Simulation summary

Bi4V2O11 (space group Cm) by r2SCAN shifted to the HSE06 gap -> refractive index at 589 nm in a direction 50° from the a axis 2.32, refractive index at 589 nm for light polarized along b 2.33, principal index of refraction at λ = 589 nm with vibration direction 39° from c 2.34; vs measured: Bi2VO5.5 (alloy): refractive index = 2.4 (film, at 532 nm)
ordered Bi2Se0.5S2.5 (space group #12) by r2SCAN shifted to the HSE06 gap with spin–orbit coupling -> principal index of refraction at λ = 589 nm with vibration direction 6° from c 3.89, refractive index at 589 nm for light polarized along b 4.18, n(589 nm) nearly ⊥ bc 4.29
C4H14Cl2N2O (space group #15) by r2SCAN+rVV10 shifted to the HSE06 gap -> RI (λ = 589 nm, ⊥ ab plane) 1.62, refractive index at 589 nm for light polarized along b 1.64, RI at 589 nm (along a) 1.66
CaLaFeVO6 (space group #7) by r2SCAN+U shifted to the HSE06 gap -> refractive index at 589 nm for light polarized along b 2.36, refractive index at 589 nm in a direction 48° from the a axis 2.36, principal index of refraction at λ = 589 nm with vibration direction 12° from c 2.41
BaBi2Al2O7 (space group #155) by r2SCAN shifted to the HSE06 gap -> refractive index perpendicular to the c axis at 589 nm 1.93, refractive index along the c axis at 589 nm 1.85
TlHg2MnCl8 (space group #2) by r2SCAN+U+rVV10 shifted to the HSE06 gap -> principal index of refraction at λ = 589 nm with vibration direction 48° from c 2.04, refractive index for 589 nm light polarised at an angle of 25° to the b-axis 2.24, refractive index at 589 nm in a direction 25° from the a axis 2.32
orthorhombic As2O5 by r2SCAN shifted to the HSE06 gap -> RI at 589 nm (along a) 1.83, refractive index at 589 nm for light polarized along b 1.85, refractive index along the c axis at 589 nm 1.83
Co3FeO8 (space group Cc) by r2SCAN+U shifted to the HSE06 gap -> principal index of refraction at λ = 589 nm with vibration direction 13° from c 2.72, refractive index at 589 nm for light polarized along b 3.30, refractive index at 589 nm in a direction 11° from the a axis 3.35
Ag5Rh2F12 (space group #12) by r2SCAN shifted to the HSE06 gap -> refractive index for 589 nm light polarised at an angle of 7° to the b-axis 1.11, index of refraction at 589 nm almost perpendicular to the ab-plane 2.02, refractive index at 589 nm in a direction 4° from the a axis 2.94
Hg2OsCl8 (space group C2/m) by r2SCAN+rVV10 shifted to the HSE06 gap -> refractive index at 589 nm for light polarized along b 1.99, refractive index at 589 nm in a direction 29° from the a axis 2.35, principal index of refraction at λ = 589 nm with vibration direction 55° from c 2.45
Na2MnIn2O6 (space group #12) by r2SCAN+U shifted to the HSE06 gap -> index of refraction at 589 nm almost perpendicular to the ab-plane 1.91, refractive index at 589 nm in a direction 4° from the a axis 2.10, refractive index at 589 nm for light polarized along b 2.13
WMo2Se2S4 (space group P-6m2) by r2SCAN+rVV10 shifted to the HSE06 gap -> refractive index perpendicular to the c axis at 589 nm 4.64, refractive index along the c axis at 589 nm 3.19
KCl5 (space group Cm) by r2SCAN+rVV10 shifted to the HSE06 gap -> refractive index at 589 nm for light polarized along b 1.53, principal index of refraction at λ = 589 nm with vibration direction 9° from c 1.91, n(589 nm) nearly ⊥ bc 2.24
Rb2CdU3S8 (space group R3m) by r2SCAN+rVV10 shifted to the HSE06 gap -> refractive index perpendicular to the c axis at 589 nm 3.30, refractive index along the c axis at 589 nm 1.99
C5H6N4OS (space group #15) by r2SCAN+rVV10 shifted to the HSE06 gap -> refractive index at 589 nm for light polarized along b 1.77, principal index of refraction at λ = 589 nm with vibration direction 50° from c 1.88, refractive index at 589 nm in a direction 38° from the a axis 2.32
KMg3Pd(AsO4)3 (space group #15) by r2SCAN shifted to the HSE06 gap -> principal index of refraction at λ = 589 nm with vibration direction 6° from c 1.74, n(589 nm) nearly ⊥ bc 1.78, refractive index at 589 nm for light polarized along b 1.85
KCuIrBr6 (space group #5) by r2SCAN+rVV10 shifted to the HSE06 gap -> refractive index at 589 nm for light polarized along b 1.91, principal index of refraction at λ = 589 nm with vibration direction 33° from c 1.96, refractive index at 589 nm in a direction 36° from the a axis 2.15
C8H22CeCl3O3 (space group #2) by r2SCAN+rVV10 shifted to the HSE06 gap -> principal index of refraction at λ = 589 nm with vibration direction 23° from c 1.51, refractive index at 589 nm in a direction 34° from the a axis 1.53, refractive index for 589 nm light polarised at an angle of 45° to the b-axis 1.54
CsFe(CO3)2 (space group #148) by r2SCAN+U shifted to the HSE06 gap -> refractive index perpendicular to the c axis at 589 nm 1.86, refractive index along the c axis at 589 nm 1.63
Mn3(AsO4)2 (space group #14) by r2SCAN+U shifted to the HSE06 gap -> refractive index at 589 nm for light polarized along b 1.81, principal index of refraction at λ = 589 nm with vibration direction 20° from c 1.82, refractive index at 589 nm in a direction 46° from the a axis 1.84
NaPaCl5 (space group #15) by r2SCAN+rVV10 shifted to the HSE06 gap -> principal index of refraction at λ = 589 nm with vibration direction 7° from c 1.64, refractive index at 589 nm for light polarized along b 1.69, n(589 nm) nearly ⊥ bc 1.70
RbPu2Br7 (space group Cmmm) by r2SCAN+rVV10 shifted to the HSE06 gap -> RI at 589 nm (along a) 1.84, refractive index at 589 nm for light polarized along b 1.87, refractive index along the c axis at 589 nm 1.80
SiOF2 (space group #52) by r2SCAN+rVV10 shifted to the HSE06 gap -> RI at 589 nm (along a) 1.34, refractive index at 589 nm for light polarized along b 1.35, refractive index along the c axis at 589 nm 1.34
CaNiP2O7 (space group #2) by r2SCAN+U shifted to the HSE06 gap -> index of refraction at 589 nm almost perpendicular to the ab-plane 1.69, n(589 nm) nearly ⊥ bc 1.70, refractive index for 589 nm light polarised at an angle of 7° to the b-axis 1.72
Ba2Cu2VF12 (space group #2) by r2SCAN+U shifted to the HSE06 gap -> principal index of refraction at λ = 589 nm with vibration direction 44° from c 1.62, refractive index for 589 nm light polarised at an angle of 39° to the b-axis 1.64, refractive index at 589 nm in a direction 37° from the a axis 1.73
Tl3TiF6 (space group #71) by r2SCAN+U shifted to the HSE06 gap -> RI at 589 nm (along a) 1.87, refractive index at 589 nm for light polarized along b 1.78, refractive index along the c axis at 589 nm 1.85
Sm2(C4O4)3·4H2O (space group #14) by r2SCAN+rVV10 shifted to the HSE06 gap -> principal index of refraction at λ = 589 nm with vibration direction 31° from c 1.76, refractive index at 589 nm for light polarized along b 1.94, refractive index at 589 nm in a direction 18° from the a axis 2.05
Cr2NiB2 (space group Immm) by r2SCAN shifted to the HSE06 gap -> RI at 589 nm (along a) 6.18, refractive index at 589 nm for light polarized along b 7.77, refractive index along the c axis at 589 nm 5.57
RbBaBr3 (space group #62) by r2SCAN+rVV10 shifted to the HSE06 gap -> RI at 589 nm (along a) 1.76, refractive index at 589 nm for light polarized along b 1.77, refractive index along the c axis at 589 nm 1.77
Ba2InBiO (space group #11) by r2SCAN shifted to the HSE06 gap with spin–orbit coupling -> refractive index along the c axis at 589 nm 3.15, refractive index along a* (λ = 589 nm) 3.18, refractive index at 589 nm for light polarized along b 3.96
C26H10F8 (space group #2) by r2SCAN+rVV10 shifted to the HSE06 gap -> refractive index at 589 nm in a direction 4° from the a axis 1.53, refractive index for 589 nm light polarised at an angle of 17° to the b-axis 2.10, index of refraction at 589 nm almost perpendicular to the ab-plane 2.52
Pd2GeO6 (space group #58) by r2SCAN shifted to the HSE06 gap -> RI at 589 nm (along a) 3.14, refractive index at 589 nm for light polarized along b 3.45, refractive index along the c axis at 589 nm 3.45